RPBE run on asymmetric CSL boundary of fcc Ir with an C interstitial, Σ75, 52.2°, (3 -4 0)/(2 -11 10), MLIP stability rank 145/160 (rank 1 most stable), solute coverage 0.9 atoms/nm² (remark: not checked against measurements; it moved off that site as it relaxed) finished: solute energy relative to that at its most favourable site in bulk Ir (negative values indicate a segregation tendency) = -1.09 eV